Simulation summary

formula; system; theory; remark; result
reaction Al(CH3CH(CH2)CH3)I2* → AlI2* + CH3CH(CH2)CH3* on Al-terminated θ-CuAl2(001); -; rev-vdW-DF2; -; "aluminum-carbon distance in the activated complex (bond being broken) 2.52 Å; modulus of the imaginary harmonic frequency of the transition structure on a rigid slab 59 cm-1; net atomic Bader charges summed over the adsorbate in the transition state -0.69 e; ZPE(TS) − ZPE(reactant state) -0.03 eV"
the reaction Al(CH3)3* → Al(CH3)2* + CH3* on Al/Ni-terminated NiAl(110) precovered with 1.2 iPr-amd per nm²; 1.64 nm² cell, iPr-amd: N,N'-diisopropylacetamidinate; rev-vdW-DF2; the saddle has no imaginary mode on a rigid slab; "aluminum-carbon distance in the activated complex (bond being broken) 3.06 Å; net atomic Bader charges summed over the adsorbate in the transition state 0.09 e; ZPE(TS) − ZPE(reactant state) -0.03 eV"